compound & symmetry & case & theory & remark & result & measured \\
\hline
InGe₂Te₄ & R3̄m, rhombohedral & - & rev-vdW-DF2 & - & volume per atom 29.1 Å^3/atom & - \\
stannous tungstate (SnWO₄) & Pnna, orthorhombic & - & AMSET without the carriers' screening of phonons (r²SCAN's bands fitted to HSE06's, with spin-orbit coupling) & - & POP share of the total hole scattering rate at 600 K (pure crystal) 87 %; best-to-worst-axis S²σ ratio at 600 K from AMSET, at the hole concentration that maximises the best-axis S²σ 2.4; peak thermoelectric power factor (PF) for holes along the most favorable axis calculated with AMSET at 600 K 5.1 μW/(cm K²); AMSET electrical conductivity at 600 K for a hole concentration of 10¹⁹ cm⁻³ 1 S/cm; AMSET carrier mobility at a p-type doping level of 10¹⁹ cm⁻³ and T = 600 K 1 cm2/V·s & - \\
orthorhombic molybdenum monoboride & - & - & DFT (PBEsol) & - & crystallographic density D_x 8.72 g/cc; E_hull (compound itself excluded from the hull) 12 meV per atom; electronic DOS g(E_F) 0.45 per eV per atom & density 8.5 g/cm³ (β, orthorhombic) \\
TlCuO & P2₁/m, monoclinic & - & Boltzmann equation in r²SCAN+U+rVV10 & - & coherence fraction κ_C/κ_L at 300 K (r2SCAN+U, BTE) 28.89 %; smallest principal value of the lattice thermal conductivity tensor at 300 K from the Boltzmann transport equation with r²SCAN+U 0.51 W/mK; lattice thermal conductivity anisotropy κ_max/κ_min at 300 K (r2SCAN+U, BTE) 1.84; mean phonon Γ/ω at 300 K (r2SCAN+U BTE) 6.36 %; r2SCAN+U BTE lattice thermal conductivity κ_lat at 300 K, averaged over x, y and z 0.75 W/mK & - \\
CdMn₇In₁₆O₃₂ & C2, monoclinic & - & r²SCAN+U & the magnetic order is undecided & highest magnetic moment on any atom 4.23 μB; volume magnetization μ_0M 0.08 T; energy by which FM order is favored over the best competing order -13 meV per magnetic atom & - \\
zinc silicate phase II & - & - & HSE06 hybrid DFT & - & double refraction at 193 nm calculated from HSE06 hybrid-functional bands 0.040; index of refraction at λ = 193 nm (HSE06) 1.90 & - \\
NiCr2O7 & I41/a & - & r²SCAN+U & - & bulk elastic modulus 26 GPa & - \\
Cs₄CuCdSnAs & P2₁/m, monoclinic & - & r2SCAN meta-GGA & - & formation energy from the elements -0.34 eV per atom & - \\
CsRb₄SnP₃ & P2₁/c, monoclinic & - & r²SCAN+rVV10 & - & modulus of elasticity in shear 9.1 GPa; elastic modulus (E) 23.6 GPa & - \\
Ca₆PbN₂Se & Fm3̄m, cubic & temperature: 600, bands: hse06, carriers: holes, doping: 19 & AMSET without the carriers' screening of phonons (r²SCAN's bands fitted to HSE06's, with spin-orbit coupling) & - & AMSET-calculated hole mobility μ_h at 600 K 46 cm2/V·s; AMSET hole mobility along the second-best axis at 600 K 46 cm2/V·s; POP share of the total hole scattering rate at 600 K (pure crystal) 99 %; polar optical phonon scattering rate of holes in the pure crystal at 600 K 147.9 per ps; AMSET carrier mobility at a p-type doping level of 10¹⁹ cm⁻³ and T = 600 K 42 cm2/V·s; AMSET electrical conductivity at 600 K for a hole concentration of 10¹⁹ cm⁻³ 67 S/cm & - \\
CsCl-type ScPt & - & - & DFT (PBEsol) & - & crystallographic density D_x 11.51 g/cc; E_hull (compound itself excluded from the hull) 7 meV per atom; electronic DOS g(E_F) 0.63 per eV per atom & - \\
NiGeS & Pbca & - & Boltzmann equation in r²SCAN+rVV10 & - & coherence fraction κ_C/(κ_P + κ_C) at 300 K from r2SCAN BTE calculations 1.00 %; average phonon linewidth-to-frequency ratio at 300 K from the Boltzmann transport equation with r2SCAN 0.40 % & - \\
copper germanide (Cu₃Ge) & Fm3̄m, cubic & (211) slab & r2SCAN meta-GGA & - & surface energy per unit area 1.01 J m-2 & - \\
ordered CdSe₁.₅S₀.₅ (110) & Pm, monoclinic & - & r²SCAN+rVV10 & - & surface energy per unit area 0.40 J m-2 & - \\
TiPtSi & F4̄3m, cubic & temperature: 100 & Boltzmann equation in PET-MAD, on a structure that the potential relaxed and DFT didn't & - & κ_C/(κ_P + κ_C) at 100 K (phonon BTE, ML potential) 0.57 %; relative contribution of four-phonon processes to the scattering of heat-carrying modes at 100 K, from the Boltzmann transport equation with a machine-learned potential 1.1 %; mean free path above which phonons carry half of the heat at 100 K (Boltzmann transport, machine-learned potential) 1432.7 nm; κ_ph(100 K) along a from Boltzmann transport with a machine-learned force field 215.77 W/mK; MLIP-based phonon thermal conductivity in the b direction at 100 K from Boltzmann transport theory 215.77 W/mK; lattice thermal conductivity along [001] at 100 K obtained by solving the BTE with MLIP force constants 215.77 W/mK & - \\
NaLi₂C₁₂ & P6/mmm, hexagonal & - & r2SCAN meta-GGA & - & magnetic moment per atom 0.00 μB per atom & - \\
CdZn3Sb8 & P21 & - & r²SCAN+rVV10 & - & volume per atom 31.8 Å^3/atom & - \\
B3 beryllium telluride & - & carriers: electrons, per-atom: 0.1 & r2SCAN meta-GGA & - & r2SCAN superconducting T_c for n-type doping of 0.1 electrons/atom 0.6 K; superconducting critical temperature T_c at an electron doping of 0.1 per atom (anisotropic theory, r2SCAN) 0.7 K; λ (r2SCAN, electron doping of 0.1 e/atom) 0.39; logarithmic average phonon frequency ω_log at a doping of 0.1 electrons per atom in r2SCAN 23.0 meV & - \\
delafossite CuGaO2 & R-3m & carriers: electrons & a model fitted to full electron-phonon transport (PBEsol, on bands fitted to HSE06's) & - & maximum n-type power factor (direction-averaged, from a model fitted to full matrix elements) 8.3 μW/(cm K²) & - \\
Pb6TiO8 & P21 & - & r²SCAN with the gap of HSE06, with independent particles & - & extinction coefficient k of the film at 248 nm 1.76; thin-film refractive index (n) at λ = 248 nm 2.70 & - \\
TiGe2 & P6222 & (11-21) surface & r2SCAN meta-GGA & - & electron work function 4.20 eV & - \\
LiZnTiWO₆ & R3, rhombohedral & - & r²SCAN+rVV10 & the magnetic order is undecided & magnetic moment per atom 0.00 μB per atom & - \\
TiNbN₂ & P6₃/mmc, hexagonal & - & DFT (PBEsol) & - & formation energy from the elements -1.60 eV per atom & - \\
Mg₃Te₂Se₂ & P2₁/c, monoclinic & gap: HSE06, wavelength: 589, thickness: 500 & an independent-particle absorption spectrum (r²SCAN, shifted to HSE06's gap) & - & calculated absorption onset relative to the band gap 0.33 eV; n(589 nm) 2.58; 589 nm birefringence 0.212 & - \\